Simulation summary

crystal, space group, method, remark, magnetic moment per atom [μB/atom]
HfSbI, "Pmmn, No. 59", r²SCAN+D4, -, 0.00
Th2ScB6C3, P6/mmm, r2SCAN meta-GGA, -, 0.00
ZrAgGe, P4/nmm, r2SCAN meta-GGA, -, 0.00
PbSn11N16, P-4m2, HSE06 hybrid DFT, -, 0.00
Dy2OS2, "P2_1/c, No. 14", r2SCAN meta-GGA, 4f moments left out, 0.00
cubic perovskite NaSbO3, -, r2SCAN meta-GGA, -, 0.00
Cs3Sn2I2Cl5, "I4/mmm, No. 139", r²SCAN+rVV10, -, 0.00
β-TeO2, "Pbca, No. 61", r²SCAN+rVV10, -, 0.00
Ra3Ga2Se6 (radium gallium selenide), "C2/c, No. 15", r²SCAN+rVV10, -, 0.00
intermetallic Ca2Pt2In, "C2/c, No. 15", r2SCAN meta-GGA, -, 0.00
Pb3As2, R-3m, rev-vdW-DF2, -, 0.00
CeY2O4Cl2, "I4/mmm, No. 139", r2SCAN meta-GGA, -, 0.00
TlF-I, P4/nmm, optB86b-vdW, -, 0.00
Bi5O4S2Cl3, I4mm, r²SCAN+rVV10, -, 0.00
Ru4Al2SiB2, "P4/mmm, No. 123", r2SCAN meta-GGA, -, 0.00
intermetallic CaAl4, "I4/mmm, No. 139", r2SCAN meta-GGA, -, 0.00
Ag28O9, P-42m, r2SCAN meta-GGA, -, 0.00
K3TlO2, Iba2, BEEF-vdW, -, 0.00
Li6Zr4S11 (lithium zirconium sulfide), "P-1, No. 2", r2SCAN meta-GGA, -, 0.00
intermetallic LuNiCu4, "F-43m, No. 216", r2SCAN meta-GGA, -, 0.00
Ag2SeO3, "P3, No. 143", rev-vdW-DF2, -, 0.00
BaGe(AsO4)2, "C2/m, No. 12", r2SCAN meta-GGA, -, 0.00
Hg3SbF6, "P-31m, No. 162", r²SCAN+rVV10, -, 0.00
intermetallic K2SrIr, "P-3m1, No. 164", r2SCAN meta-GGA, the magnetic order is undecided, 0.00